Computed values

| Crystal | Space group | System | Functional | Result |
|---|---|---|---|---|
| tetragonal Ga3Cd2Ni4 | I4/mmm, #139 | - | r2SCAN | mass density 9.10 g/cm^3; E_compound − E_competing phases 42 meV atom⁻¹; energy of cohesion 3.51 eV per atom; electronic density of states at the Fermi level N(EF) 0.35 per eV per atom |
| orthorhombic Al3Li2NaSb2Te2Br2 | Pmc21, #26 | - | r2SCAN+rVV10 | heat of formation -0.91 eV per atom |
| orthorhombic Pt5Mg3B | Pmc21, #26 | (031)-oriented surface | r2SCAN | surface energy 1.57 J/m2 |
| triclinic As15Te2S16Br15 | P1, #1 | - | HSE06+D3 | theoretical bandgap energy 1.97 eV |